DFT results

We ran DFT-r2SCAN on Y₃NbAl₈ (R3m) and found that its principal EFG component Vzz at the Nb site is -0.08 ×10²¹ V/m², its η of the EFG at Nb is 0.00, its magnitude of the Nb quadrupole coupling constant is 0.631 MHz and its highest Nb NQR frequency is 0.105 MHz.